DFT results

r²SCAN + one-dimensional multiphonon theory with HSE06 coupling run on o-hafnia (Pca21), tungsten substitutional on hafnium (W_Hf), net spin 1 μB at charge -3 and 0 μB at charge -4 (remark: the repulsion is overstated; such values missed their lab check badly, and real capture can be far faster) finished: direct multiphonon-emission cross section for conduction-band electron capture at 300 K, q = -3 = 3.6e-22 cm²
HSE06 + one-dimensional multiphonon theory run on zinc-blende silicon carbide, boron substitutional on silicon (B_Si), net spin 1 μB at charge 0 and 0 μB at charge -1 (remark: from an extrapolated curve; near or past the s-wave limit, so it only shows fast capture; such values missed their lab check badly, and real capture can be far faster) finished: direct nonradiative multiphonon hole capture cross section at T = 300 K, initial charge state -1 = 6.2e-13 cm², direct nonradiative multiphonon hole capture cross section at T = 150 K, initial charge state -1 = 1.2e-12 cm², direct nonradiative multiphonon hole capture cross section at T = 450 K, initial charge state -1 = 4.2e-13 cm², Cp (300 K, direct multiphonon capture, defect charge q = -1 before capture) = 5.5e-06 cm³/s, local Arrhenius activation energy of the cross-section for capturing a hole at charge -1, near 300 K = -0.03 eV